Simulation summary

LAK on r2SCAN geometries gives an O atom (bonded to 2 In, 1 Ga and 1 Zn at 1.82 to 2.54 Å) in low-density amorphous InGaZnO4 (4.75 g/cm³) (defect-free, quenched sample 4) (remark: such values missed their lab check; a learned potential made the glass) a C_Q(¹⁷O) of 4.04 MHz.